Calculated properties

Ga vacancy near the interface of SiO2 on the polar faces of Al0.25Ga0.75N, 3.9 Å into the Al0.25Ga0.75N from interface 2, the N face, (000-1), of Al0.25Ga0.75N against SiO2, at a site bonded to 4 N by HSE06 hybrid DFT (remark: one site in one model; not converged with the cell's size; an unsure charge correction; this method missed its lab check; includes rebonding) -> position of the vertical -2 → -3 level above the top of the valence band of Al0.25Ga0.75N 3.07 eV, lattice relaxation energy following the vertical -2 → -3 transition 0.86 eV, ΔQ (-2/-3) 8.4 amu^½ Å